First-principles data

Calculations on the reaction Si-C + H2O → Si-OH + H-C of one molecule with one Si-C bond in SiCO glass without hydrogen (carbon content 9 at.%, represented by Si42C10O64) (at one 1.89 Å bond picked as typical, with the attacked Si bonded to 2 O and 2 C, and the leaving C to 4 Si at angles of 84°, 103° and 112° to the bond, at the transition state) with r2SCAN+rVV10 (remark: the glass is a bond-switching model) yield an imaginary wavenumber with the rest of the glass held still of 929 cm-1, a distance from the attacked Si to the leaving C of 2.43 Å, a distance from the attacked Si to the molecule's O of 1.73 Å, a distance from the molecule's O to the transferred H of 1.19 Å and a distance from the leaving C to the transferred H of 1.32 Å.

With B2GP-PLYP-D3(BJ)//ωB97X-D3(BJ), we obtain for the reaction OsOCl3(g) + e⁻ → OsCl3⁺(g) + O⁻(g) + e⁻ (remark: not checked against measurements) a thermochemical threshold energy at 0 K of 12.70 eV.